First-principles data

## La3IrIn in P21/m, 193Ir Mössbauer spectrum
r²SCAN results
Ir Mössbauer isomer shift with respect to iridium metal: 2.94 mm/s

## Ca3 Ir1 in Cmcm, #63, 193Ir Mössbauer spectrum
r²SCAN+rVV10 results
Ir Mössbauer isomer shift with respect to iridium metal: 2.21 mm/s

## Ir1 Sb1 Se1 in Pca2<sub>1</sub>, #29, 193Ir Mössbauer spectrum
r²SCAN results
Ir Mössbauer isomer shift with respect to iridium metal: -0.70 mm/s

## Ga1 In2 Ir2 in Ibam, #72, 193Ir Mössbauer spectrum
r²SCAN results
Ir Mössbauer isomer shift with respect to iridium metal: -0.81 mm/s

## Ba1 F6 Ir1 Na1 in P312, #149, 193Ir Mössbauer spectrum
r²SCAN results
Ir Mössbauer isomer shift with respect to iridium metal: -3.14 mm/s

## Ir1 Rh3 in I4/mmm, #139, 193Ir Mössbauer spectrum
r²SCAN results
Ir Mössbauer isomer shift with respect to iridium metal: 0.67 mm/s

## NiCo2IrSe8 in P2/m, 193Ir Mössbauer spectrum
r²SCAN results
Ir Mössbauer isomer shift with respect to iridium metal: -0.89 mm/s

## Cr1 Fe2 Ir1 in I-4m2, #119, 193Ir Mössbauer spectrum
r²SCAN results
Ir Mössbauer isomer shift with respect to iridium metal: 1.16 mm/s

## Ir1 Mg1 Rh1 Zr1 in F-43m, #216, 193Ir Mössbauer spectrum
r²SCAN results
Ir Mössbauer isomer shift with respect to iridium metal: 0.84 mm/s
quadrupole splitting ΔE<sub>Q</sub> of Ir: 0.00 mm/s

## Ba3 Ir1 La1 O6 in R-3c, #167, 193Ir Mössbauer spectrum
r²SCAN results
Ir Mössbauer isomer shift with respect to iridium metal: -1.92 mm/s

## Ba6 Ir1 N1 in C2/m, #12, 193Ir Mössbauer spectrum
r²SCAN+rVV10 results
Ir Mössbauer isomer shift with respect to iridium metal: 3.23 mm/s

## Ir1 Pt1 Ti2 in P4/mmm, #123, 193Ir Mössbauer spectrum
r²SCAN results
Ir Mössbauer isomer shift with respect to iridium metal: 1.14 mm/s